Calculated properties

- Mn2CoMg [F-43m]: HSE06 (remark: not the ground state) net moment 2.31 μB/atom
- Co2NiGa [P4/mmm], spins parallel: PBEsol net moment 0.73 μB/atom
- MoVS2Se2 [P-6m2]: HSE06+D3(BJ) net moment 0.17 μB/atom
- Fe7Sn7F34 [C2/m], at the lattice parameters of Fe7Pb7F34: PBEsol net moment 0.71 μB/atom
- Pd4PtNi5 [C2/m], on the lattice of Fe4PtNi5: r2SCAN net moment 0.55 μB/atom
- MnPd2In [Fm-3m], +2% biaxial strain in the (001) plane: PBEsol net moment 1.04 μB/atom
- MnFe [R-3m]: PBEsol net moment 0.08 μB/atom
- CoPt6Ni5 [Cmmm]: PBEsol net moment 0.62 μB/atom